Computed values

| Formula | Symmetry | Functional | Result |
|---|---|---|---|
| Li₂BiSbSe₄ | P2/m, No. 10 | HSE06 | theoretical least direct gap 1.29 eV; theoretical band gap with spin-orbit coupling 0.88 eV; theoretical least direct gap with spin-orbit coupling 0.88 eV |
| K₂BaHgF₆ | P2₁/c, No. 14 | r2SCAN | volume 19.2 Å³ per atom |
| Nd₃Si₂O₈Cl | C2/c, No. 15 | r2SCAN shifted to the HSE06 gap | refractive index at 589 nm (at 40° from c) 1.85; refractive index at 589 nm (along b) 1.86; refractive index at 589 nm (at 31° from a) 1.88 |
| Sc2CrIrO8 | Cmmm | HSE06 | theoretical band gap 1.03 eV |